When RbPb2PuO6 (R3) is calculated with DFT (r2SCAN), the electron density of states mass is 23 m_e, the effective density of conduction states at 300 K is 2.7e+21 per cm³, the distance to the next conduction band of its spin is 0.01 eV, the hole mass is 2.3 m_e, the hole density of states mass is 2.6 m_e and the effective density of valence states at 300 K is 1.1e+20 per cm³.